[LAK on r²SCAN geometries] low-density a-InGaZnO4 model with ρ = 4.75 g·cm⁻³, O atom (bonded to 2 In and 2 Zn; 3.54 Å from the defect) at interstitial H (charge -1; as H on metal; nearest metals Ga at 1.6 Å, In at 2.9 Å, Zn at 2.9 Å, In at 3.1 Å and Zn at 3.1 Å) (remark: such values missed their lab check; a learned potential made the glass; the structure isn't a minimum in HSE06; usually not the lowest form at this charge; includes a lasting rearrangement of the glass): quadrupole coupling C_Q of ¹⁷O = 2.50 MHz